Compound & Case & Theory & Remark & Harmonic wavenumber (intensity-weighted mean) [cm-1] \\
\hline
α-cristobalite SiO2(101) with 4.9 single silanols per nm² & band of the Si-O stretch of OH bonded to Si (mixed with the motion of the slab's own bonds; bend of OH bonded to Si; the lower in wavenumber of 2 such; 2 modes per cell) at the reacting site after the step Mg-O-H* + HfCl4 → Mg-O-HfCl3* + HCl (earlier: MgCp2 binds at O-H and loses Cp as CpH, then H2O replaces the grafted group's Cp with OH, releasing CpH), 1.6 nm² cell & PBEsol & such values missed their lab check in r2SCAN+rVV10; the product may have lower forms & 908 \\